r2SCAN meta-GGA gives neutral H in an interstitial position (H_i) in potassium chromite (KCrO2) (space group C2/m) (32-atom host supercell) (remark: doubtful) a largest atomic spin magnetic moment of 2.623 μ_B.